DFT results

Calculations on Rb2SiS3 [No. 12] with r2SCAN yield a self-trapped hole level depth of 1.38 eV and a hole self-trapping energy of 0.46 eV. With r2SCAN+rVV10, we obtain for Rb2SbBr5 [Pnma] a formation energy per atom of -1.4 eV/atom. With r2SCAN+rVV10, we obtain for Li2PdSn [F-43m] a mean specific surface energy of the Wulff polyhedron of 1.013 J/m², a flatness of the crystal's equilibrium form of 1, an elongation of the equilibrium morphology of 1, an equilibrium morphology sphericity of 0.95 and an E_f of a 5 nm nanoparticle of -0.458 eV/atom. With r2SCAN, we obtain for Y2C3 [No. 220] a formation energy per atom of -0.4 eV/atom.